Q: What does PET-OMAD-S (machine-learned potential) give for TiIrPdCu in F-43m, #216?
A: The frequency of the lowest Γ-point optical mode (negative values denote imaginary frequencies) is 146.2 1/cm.

Q: What does r2SCAN give for Sr2PbO4-type Cd2SnO4 (-1.2% biaxial strain in the (100) plane)?
A: The elastic strain energy is 2.889 meV/atom and the average of the two in-plane principal stresses (tension taken as positive) is -3.078 GPa.

Q: What does optB88-vdW give for InGaSSe2 in Cc, #9 (remark: doubtful: it includes the strain energy of another functional's geometry)?
A: The ΔEf is -0.55 eV per atom.

Task: estimate the r2SCAN result for Ca2MgO3 in Immm (remark: without LO-TO splitting).
Answer: highest-frequency Γ mode without LO–TO splitting 480 1/cm

Q: What does r2SCAN give for MgNbSb in P4/nmm, #129?
A: The DOS within ~0.2 eV of EF is 0.671 states/eV per atom, the direction-averaged Drude plasma frequency is 1.678 eV, the intraband plasma frequency ωp (E ∥ ab) is 1.895 eV, the unscreened plasma frequency along c is 1.124 eV, the direction-averaged ρλ is 33.85 10⁻¹⁶ Ω m² and the ρλ perpendicular to the c-axis is 28.51 10⁻¹⁶ Ω m².

Q: What does r2SCAN give for LiZn2ScO4 in I-42m, #121 (on the lattice of LiZn2AlO4)?
A: The frequency of the lowest Γ-point optical mode (negative values denote imaginary frequencies) is 148.1 1/cm, the average high-frequency dielectric constant is 3.716, the mean long-wavelength refractive index is 1.928 and the double refraction (ne − no) is 0.010.

Task: estimate the GW (G0W0 from r2SCAN) result for AuGeAs in R3m, #160 (on the lattice of AuSiAs).
Answer: theoretical lowest direct bandgap 1.987 eV

Task: estimate the N12-SX result for ordered In0.75Al0.25As0.75Sb0.25 in Pmm2, #25 (at 1.5 GPa).
Answer: volume per atom 27.7 Å³ per atom